PET-OMat-S (machine-learned potential) run on Fe2PtNi intermetallic (space group P3m1, No. 156) finished: formation energy = 0.0 eV atom⁻¹
LDA run on ZrTiO4 (space group Cmmm), +0.8% biaxial strain in the (100) plane finished: volume per atom = 11 Å³/atom